An inhibitor layer of 1,3-diisopropylimidazol-2-ylidene (bound by IiPr + H* → C9H17N2*) on a-SiO<sub>2</sub> (4.1 OH/nm²) (1.45 nm² cell) was studied in r2SCAN+rVV10 (remark: this method missed its lab check on layers' densities and losses; one more molecule would fit; one patch of a glass that a learned potential made; the slab has a lower form), where its saturation coverage (until sites run out or further molecules gain over 0.6 eV less than the first) equals 0.7 molecules per nm².
Within optB88-vdW//r2SCAN+rVV10, H2 adsorbed on OH-terminated a-HfO<sub>2</sub> (6.7 groups/nm²) with MoOCl<sub>4</sub> dissociatively chemisorbed as MoOCl<sub>3</sub>* + Cl* (1.19 nm² cell) (remark: not checked against measurements; one patch of a glass that a learned potential made; the precursor's own reaction is doubtful; the reference surface relaxed to a lower form) is found to have a molecular adsorption energy (negative if bound) of -0.04 eV.